DFT results

compound	space group	case	theory	remark	result
In3Ni2	P-3m1, no. 164	vanadium substitutional on Ni, 1 of 12 replaced	PBEsol	doubtful	total magnetic moment per cell 2.236 μB
normal spinel Al2MgO4	-	Hg substitutional on Al, 1 of 16 replaced	LC-ωPBE	-	total magnetic moment per cell 1 μB; maximum atom-resolved spin moment 0.259 μB
mullite-type Bi2Fe4O9	-	Cd substitutional on Bi, 1 of 4 replaced	r²SCAN	not the ground state	total magnetic moment per cell 39 μB; maximum atom-resolved spin moment 4.035 μB
BiF6Rh	R-3, no. 148	Ru substitutional on Rh, 1 of 4 replaced	r²SCAN	-	total magnetic moment per cell 1 μB; maximum atom-resolved spin moment 0.732 μB
SeV	Cmcm, no. 63	Nb substitutional on vanadium, 1 of 16 replaced	WC	-	total magnetic moment per cell 0.000 μB; maximum atom-resolved spin moment 2.395 μB
CuHgSI	Pna21	neutral Cu-on-S antisite, 32-atom cell	PBEsol	doubtful	total magnetic moment per cell 0.000 μB; maximum atom-resolved spin moment 0.000 μB
O6PtSr3Zn	R-3c, no. 167	Sb substitutional on Pt, 1 of 4 replaced	r²SCAN	-	total magnetic moment per cell 1 μB; maximum atom-resolved spin moment 0.285 μB
CsF6GaSn	P1, no. 1	neutral F monovacancy (site 1 of 6), simulation box of 27 atoms	PBEsol	-	total magnetic moment per cell 1 μB
CoInPt6	Pmmm, no. 47	Ru substitutional on Co, 1 of 4 replaced	PBEsol	doubtful	total magnetic moment per cell 2.883 μB
orthorhombic Ba2O4Si	Pnma, no. 62	H substitutional on O (site 2 of 3), 1 of 16 replaced	r²SCAN	-	total magnetic moment per cell 1 μB; maximum atom-resolved spin moment 0.059 μB
GeN4Si2	P21/m, no. 11	Ga substitutional on Si (site 2 of 2), 25% Ga doping	r²SCAN	-	total magnetic moment per cell 1 μB; maximum atom-resolved spin moment 0.267 μB
Ruddlesden-Popper Ba2O4Sn	-	P substitutional on O (next to 2 Sn), 1 of 20 replaced	r²SCAN	-	total magnetic moment per cell 1 μB; maximum atom-resolved spin moment 0.455 μB
Ba3NiO4	R-3c, no. 167	As substitutional on Ni, 1 of 4 replaced	r2SCAN+rVV10	-	total magnetic moment per cell 5 μB; maximum atom-resolved spin moment 1.303 μB
BiI6InNa2	R3, no. 146	Hf substitutional on Bi, 1 of 4 replaced	vdW-DF-C09	-	total magnetic moment per cell 0.998 μB; maximum atom-resolved spin moment 0.590 μB
CsInBr3	P-1	S substituting for Br (site 1 of 3), 1 in 18	r²SCAN	-	total magnetic moment per cell 1 μB; maximum atom-resolved spin moment 0.290 μB
Ba2CuF6	Cmce	neutral F vacancy (12-fold site), 36-atom cell	r²SCAN	-	total magnetic moment per cell 3 μB; maximum atom-resolved spin moment 0.633 μB